| Formula | Symmetry | System | Functional | Result |
|---|---|---|---|---|
| BaTa2O6 | P-31m, no. 162 | - | r²SCAN, of the electrons alone, at long wavelengths | n_max − n_min 0.240; refractive index (RI) 1.924 |
| CoAl3O6 | R-3c | - | r²SCAN+U | bulk modulus 259 GPa |
| Ge3Se5F2 | P-1, no. 2 | - | HSE06 | calculated Eg 2.31 eV |
| ZrGe7O16 | P2 | (101) surface | r2SCAN | specific surface energy 1.31 J/m^2 |
| Hg3O(AsO4) | P21/c | - | r2SCAN | bulk modulus 44 GPa |
| Mg4(CN2)N2 | P212121 | - | HSE06 | net magnetization 0.00 μB per atom |
| Ni5Cu10C2 | P-3m1, no. 164 | - | r2SCAN | mean surface energy of the equilibrium morphology 0.67 J/m^2; largest {hkl} Wulff area fraction 76 %; Wulff shape flatness 5.84; Wulff shape elongation 1; sphericity Ψ of the equilibrium particle shape 0.56; energy of formation of a 5 nm nanocrystal 0.183 eV atom⁻¹ |
| ThSiO4 | P21/c, no. 14 | - | HSE06 | calculated minimum direct band gap 7.03 eV; calculated fundamental gap including spin–orbit effects 6.93 eV |
| Hg3GaF6 | R-3m | - | r²SCAN+rVV10, averaged at 300 K | direction-averaged hole mass 1.80 m_0 |
| Na(NH3)I | P21/m | - | the RPA on parting layers (on PBEsol's orbitals, with r²SCAN+rVV10's spacing and relaxation) | RPA exfoliation energy 8.1 meV/Å² |
| TaNb2O7F | Pmmn, no. 59 | - | r2SCAN | net magnetization 0.00 μB per atom |
| Y2SnSb | R-3m | - | r2SCAN | average energy of a set of vacancies 2.09 eV |